DFT results

When the gas-phase oxidative addition of CH4 to Ir(Me-amd)(CO) to give IrH(Me-amd)(CH3)(CO) (Me-amd: N,N'-dimethylacetamidinate) is calculated with transition-state theory with Eckart tunneling on ωB97M-V//ωB97X-D3(BJ) (remark: this method missed its lab check on rates; in ωB97M-V at 300 °C it's limited by collisions, so only an upper bound; overstated, as the saddle lies below the reactants; may be far slower at low pressure), the log10 of the rate constant in cm³ molecule⁻¹ s⁻¹ (100 °C, high-pressure limit) is -9.2, the log10 of the rate constant in cm³ molecule⁻¹ s⁻¹ (200 °C, high-pressure limit) is -9.2, the log10 of the rate constant in cm³ molecule⁻¹ s⁻¹ (300 °C, high-pressure limit) is -9.2 and the log10 of the rate constant in cm³ molecule⁻¹ s⁻¹ (400 °C, high-pressure limit) is -9.2.
When fluorine incorporated in place of oxygen in an amorphous Ga-Zn-O network (Ga-to-Zn ratio of 1 to 1) (Fermi level at the conduction-band minimum, relative to ½F2 and ½O2) is calculated with HSE06 (relaxed in HSE06) (remark: a learned potential made the glass; not checked against measurements; some of its traps are shallow in r2SCAN, and may ionise in a larger cell), the standard deviation over sites of the formation energy (charge -1) is 0.36 eV.